{"formula": "ZrPtS₄", "sg": "P2/m, No. 10", "xc": "LDA", "remark": "doubtful: it includes the strain energy of another functional's geometry", "energy of formation [eV per atom]": -1.00}
{"formula": "KCaZrTaO₆", "sg": "F-43m, No. 216", "xc": "r2SCAN", "calculated band gap [eV]": 3.24}
{"formula": "Cd2HgSTe2", "sg": "P3m1", "xc": "Stillinger-Weber (force field)", "elastic constant C44 [GPa]": 19.75, "Poisson's ratio (Hill average)": 0.305, "longitudinal speed of sound in a polycrystal [km/s]": 3.442, "transverse speed of sound in a polycrystal [km/s]": 1.825, "elastic Debye temperature [K]": 194.0}
{"formula": "Cu2InGaO4", "sg": "P-3m1", "xc": "PBE", "calculated smallest direct gap [eV]": 0.846}